First-principles data

intermetallic Ca3Pd7Al2 in R-3m by r2SCAN => compression modulus 103 GPa
titanium aluminum oxide (Ti6Al2O) in P-3m1 by r2SCAN => compression modulus 140 GPa
intermetallic CaLa5Ir4 in C2/m by r2SCAN => compression modulus 72 GPa
ordered W0.5Mo0.5Mn2 in F-43m by r2SCAN => compression modulus 131 GPa
RhBO3 in R-3c by r2SCAN => compression modulus 231 GPa
C10H9CuN3O6PV in P-1 by r²SCAN+rVV10 => compression modulus 18 GPa
intermetallic Y2Ir3ZnGa4 in P-4m2 by r2SCAN => compression modulus 136 GPa
ordered W0.5Mo2.5Al in P-4m2 by r2SCAN => compression modulus 241 GPa
barium tantalum oxide (Ba7Ta3O15) in P1 by r2SCAN => compression modulus 82 GPa
intermetallic Sc2Cu2Zn15 in R-3m by r2SCAN => compression modulus 103 GPa
intermetallic SrPt2In in R-3m by r2SCAN => compression modulus 65 GPa
C6H4BaN2O5 in P-1 by r²SCAN+rVV10 => compression modulus 27 GPa